Calculated properties

* a-Be0.8Si0.2O1.2 in contact with GaN: r2SCAN with hybrid band edges (remark: a learned potential made the glass; this method failed a lab check: barrier for electrons) electron barrier 3.382 eV
* Ge in place of Si at the interface of C49-TiSi2(021) on Si(110), 1.19×10¹⁴ per cm²: HSE06 (remark: an idealized interface; the same calculation in r2SCAN failed its lab check) electron barrier 0.55 eV, hole barrier 0.60 eV
* hexagonal NbN(10-10) deposited on rhombohedral LiRhO2(10-14): r2SCAN+rVV10 with HSE06 band edges (remark: this method failed a lab check: a barrier's change between two metals on one substrate) electron barrier 2.16 eV, hole barrier 1.22 eV
* Os(0001)/1L-α-In2Se3 (tetrahedral In down): r2SCAN+rVV10 with HSE06 band edges (remark: the sheet didn't stay whole; this method failed a lab check: a barrier's change between two contacts, against spectra) electron barrier 0.008 eV, hole barrier 1.53 eV
* Sc2Pt on O-terminated diamond(001): r2SCAN with HSE06 band edges (remark: this method failed its lab check) electron barrier 3.15 eV, hole barrier 2.14 eV
* a-Ti0.9Dy0.1O1.95 in contact with GaN: r2SCAN with hybrid band edges (remark: a learned potential made the glass; this method failed a lab check: barrier for electrons; 4f levels left out) electron barrier 0.607 eV
* Ta(110)/SiO2(001) (α-cristobalite structure) stack: r2SCAN+rVV10 with HSE06 band edges electron barrier 3.05 eV
* Pm-3m Cu3Au(110) on Ia-3 Gd2O3(110): r2SCAN+rVV10 with HSE06 band edges (remark: this method failed a lab check: a barrier's change between two metals on one substrate; 4f levels left out) electron barrier 1.95 eV, hole barrier 3.44 eV
* the interface of Al(001) on Si(001): HSE06 (remark: an idealized interface; the same calculation in r2SCAN failed its lab check) electron barrier 0.87 eV, hole barrier 0.28 eV
* Au(001)/LaOBr(001) (matlockite structure) stack: r2SCAN+rVV10 with HSE06 band edges electron barrier 2.04 eV
* Ti2Ga in contact with BeTe(001): r2SCAN with HSE06 band edges (remark: this method failed its lab check) electron barrier 1.91 eV, hole barrier 0.50 eV
* Co(0001) on YPO4(100) (zircon structure): r2SCAN+rVV10 with HSE06 band edges electron barrier 3.57 eV
* hexagonal Ru(10-10) deposited on tetragonal BPO4(100): r2SCAN+rVV10 with HSE06 band edges (remark: this method failed a lab check: a barrier's change between two metals on one substrate) electron barrier 1.98 eV, hole barrier 7.66 eV
* RhAs in contact with Cd2SeTe(001): r2SCAN with HSE06 band edges (remark: this method failed its lab check) electron barrier 0.05 eV, hole barrier 1.05 eV
* Pmmn CuTe(001) on Pm-3m RbHgF3(100): r2SCAN+rVV10 with HSE06 band edges (remark: this method failed a lab check: a barrier's change between two metals on one substrate) electron barrier 1.34 eV, hole barrier 0.88 eV
* cubic SrHg(110) deposited on orthorhombic Sb2S3(100): r2SCAN+rVV10 with HSE06 band edges (remark: this method failed a lab check: a barrier's change between two metals on one substrate) electron barrier 0.53 eV, hole barrier 1.25 eV
* Pm-3m ZrRu(111) on Pca21 CoAsS(010): r2SCAN+rVV10 with HSE06 band edges (remark: this method failed a lab check: a barrier's change between two metals on one substrate) electron barrier 0.86 eV, hole barrier 0.92 eV
* TiRh3 in contact with Si(111): r2SCAN with HSE06 band edges (remark: this method failed its lab check) electron barrier 0.63 eV, hole barrier 0.49 eV
* Mo(110)/YF3(111) (β-YF3 structure) stack: r2SCAN+rVV10 with HSE06 band edges electron barrier 3.67 eV
* Ir(001)/HfO2(110) (polar orthorhombic hafnia structure) stack: r2SCAN+rVV10 with HSE06 band edges electron barrier 3.13 eV
* Tm in contact with ZnTe(001): r2SCAN with HSE06 band edges (remark: this method failed a lab check: a barrier's change between two contacts on one III–V crystal; this method failed a lab check: a barrier's change between two nitrides or other such compounds on Si or Ge; 4f levels left out) electron barrier 0.60 eV, hole barrier 1.36 eV
* Cr3Ga on Ge(001): r2SCAN with HSE06 band edges (remark: this method failed its lab check) electron barrier 0.60 eV, hole barrier 0.05 eV
* Ag(001)/LaAlO3(11−20) (rhombohedral perovskite structure) stack: r2SCAN+rVV10 with HSE06 band edges electron barrier 1.45 eV
* MoIr3 in contact with Si(111): r2SCAN with HSE06 band edges (remark: this method failed its lab check) electron barrier 0.71 eV, hole barrier 0.41 eV